Computed values

PBEsol run on AuPd2Al4 (Cmmm) finished: bulk resistivity at room temperature = 13.0 μΩ·cm
r2SCAN run on CaPtAs (P6̄m2, #187) finished: heat of formation = -1.14 eV atom⁻¹
r2SCAN run on Y₃ScO₆ (R3̄, #148) finished: lowest zone-centre optic mode frequency (negative when imaginary) = 108.1 1/cm, orientationally averaged electronic relative permittivity εr,∞ = 3.857, static refractive index n(0) averaged over directions = 1.964, Δn (ne − no) = -0.020
SCAN+rVV10 run on LaHgBiO (P4/nmm, #129) finished: volume per atom = 23.5 Å3/atom